formula	symmetry	method	ε1 at 633 nm	imaginary relative permittivity (2nk) at 633 nm
La6Ge3TeS2	C2/m	r²SCAN+rVV10	4.9	7.9
Ga4Pd3RhY2	P-4m2, no. 115	r²SCAN	-8.7	12
PPtSe4	C2/m, no. 12	r²SCAN+rVV10	14	11
NiRhCu2	P4mm	r²SCAN	-17	23
SiY6Zn5	Cmmm, no. 65	r²SCAN	1.4	22
Pd2Si4Y3	C2/m, no. 12	r²SCAN	-2.3	13
Ga3Mg12Zn	P4/mmm, no. 123	r²SCAN	-29	17
Cu8PdSc3	P3m1, no. 156	r²SCAN	-3.9	16
Ag3Se6SnY2	C2/m, no. 12	r²SCAN	9.8	2.9
CuPZr	P-6m2, no. 187	r²SCAN	2.6	19
AgPdTe4	P2/m	r²SCAN+rVV10	-19	21
BaCuGaMg	R3m, no. 160	r²SCAN	-6.0	11